{"formula": "amorphous In-Ga mixed oxide with a molar In-to-Ga ratio of 1:5", "case": "O atom (bonded to 3 Ga; to 2 Ga without the defect; 3.37 Å from the defect) at an O vacancy (charge +2; the missing O was bonded to 3 Ga; nearest metals Ga at 1.6 Å, Ga at 2.0 Å, Ga at 2.1 Å, In at 2.9 Å and Ga at 3.6 Å)", "xc": "r2SCAN", "remark": "such values missed their lab check; a learned potential made the glass", "¹⁷O NMR quadrupolar coupling parameter C_Q [MHz]": 4.77, "asymmetry parameter of the nuclear quadrupole interaction": 0.18}
{"formula": "amorphous Ga-Zn mixed oxide with a molar Ga-to-Zn ratio of 2:1", "case": "O atom (bonded to 2 Ga and 2 Zn; 3.73 Å from the defect) at interstitial H (charge -1; as H on metal; nearest metals Ga at 1.6 Å, Ga at 3.3 Å, Ga at 3.4 Å, Ga at 3.5 Å and Ga at 3.5 Å)", "xc": "HSE06 on r2SCAN geometries", "remark": "such values missed their lab check; a learned potential made the glass; usually not the lowest form at this charge; the sign means little, as η is near 1", "¹⁷O NMR quadrupolar coupling parameter C_Q [MHz]": -4.00}